Simulation summary

| Formula | Symmetry | Functional | Result |
|---|---|---|---|
| TlCuHfSeS2 | Cmcm | r2SCAN shifted to the HSE06 gap | refractive index at 589 nm for light polarized along a 3.15; refractive index along the b axis at 589 nm 3.18; n (E ∥ c, λ = 589 nm) 3.57 |
| KNiAsCl6 | P312 | r2SCAN+U+rVV10 shifted to the HSE06 gap | no(589 nm) 2.02; n (E ∥ c, λ = 589 nm) 1.96 |
| Ho3SbO3 | C2/m | r2SCAN shifted to the HSE06 gap | refractive index for 589 nm light polarised at an angle of 14° to the a-axis 2.83; refractive index along the b axis at 589 nm 3.36; refractive index at 42° from [001] at a wavelength of 589 nm 3.15 |
| ordered Cs0.5Rb0.5AtO3 | Pm | r2SCAN shifted to the HSE06 gap + SOC | n (E ∥ c, λ = 589 nm) 2.27; refractive index at 589 nm for light polarized along a 2.42; refractive index along the b axis at 589 nm 2.52 |
| TlCm3O6 | Cmc21 | r2SCAN shifted to the HSE06 gap | refractive index at 589 nm for light polarized along a 2.28; refractive index along the b axis at 589 nm 2.38; n (E ∥ c, λ = 589 nm) 2.55 |
| NaLiGeBr4 | Imma | r2SCAN+rVV10 shifted to the HSE06 gap | refractive index at 589 nm for light polarized along a 2.08; refractive index along the b axis at 589 nm 2.13; n (E ∥ c, λ = 589 nm) 2.12 |
| LiLa4AuO8 | Cmmm | r2SCAN shifted to the HSE06 gap | refractive index at 589 nm for light polarized along a 2.18; refractive index along the b axis at 589 nm 2.02; n (E ∥ c, λ = 589 nm) 2.18 |
| LaAgTeSe | P21/c | r2SCAN+rVV10 shifted to the HSE06 gap | refractive index along a* (λ = 589 nm) 3.62; refractive index along the b axis at 589 nm 3.69; n (E ∥ c, λ = 589 nm) 3.86 |
| Cs2Pt(IO3)6 | R-3 | r2SCAN shifted to the HSE06 gap | no(589 nm) 2.07; n (E ∥ c, λ = 589 nm) 2.13 |
| K2Na3GaBr6 | C2/m | r2SCAN+rVV10 shifted to the HSE06 gap | refractive index at 49° from [001] at a wavelength of 589 nm 1.83; refractive index along the b axis at 589 nm 1.83; refractive index for 589 nm light polarised at an angle of 35° to the a-axis 1.85 |
| Hf2MoO4(PO4)2 | Pbcn | r2SCAN shifted to the HSE06 gap | refractive index at 589 nm for light polarized along a 1.77; refractive index along the b axis at 589 nm 1.79; n (E ∥ c, λ = 589 nm) 1.79 |
| GdCl2F | C2/c | r2SCAN shifted to the HSE06 gap | refractive index along the b axis at 589 nm 1.74; refractive index at 11° from [001] at a wavelength of 589 nm 1.76; refractive index for 589 nm light polarised at an angle of 31° to the a-axis 1.80 |